{"formula": "full-Heusler LiRhGa2", "case": "neutral Li vacancy, pure-element reservoirs, 64-atom supercell", "xc": "DFT-r2SCAN", "remark": "doubtful", "E_f [eV]": 0.63}